DFT results

Compound	Symmetry	Method	E_form [eV/atom]
AlCu₂Ni	I4/mmm	WC	-0.28